r²SCAN+rVV10 gives CsPuGeSe$_{4}$ [P$\bar{1}$] a magnetic moment of 0.71 μB per atom.